## Ti2ZnAl3 in P63/mmc, (10-10) surface, 13.3 Å film
DFT-HSE06 results
density of states within about 0.2 eV of the Fermi level: 0.472 states/eV per atom

## (110) monoclinic Mn2S4Ti surface in C2/m, monoclinic, film 9.4 angstroms in thickness
DFT-r2SCAN results
density of states within about 0.2 eV of the Fermi level: 0.430 states/eV per atom
spin polarisation near the Fermi level: 30.19 %
largest spin moment on one atom: 3.875 μB